r2SCAN gives In3SeS3 (I-43m) a net moment of 0.0 μB/atom.
r2SCAN predicts that SrGd3Ti4O12 (Pm) has a net moment of 0.9 μB/atom.
r2SCAN+U predicts that Cu2HgO2 (C2/m) has a net moment of 0.0 μB/atom.
r2SCAN predicts that ScV4C4H (I4/m) has a net moment of 0.0 μB/atom.
r2SCAN+rVV10 predicts that CsKPdP2 (Cmcm) has a net moment of 0.0 μB/atom.
r2SCAN predicts that ZrNb2WO4(AsO4)4 (P4) has a net moment of 0.0 μB/atom.
r2SCAN+rVV10 predicts that Tl2HgSe2 (Cmc21) has a net moment of 0.0 μB/atom.
PBEsol predicts that K2Au3 (Immm) has a net moment of 0.0 μB/atom.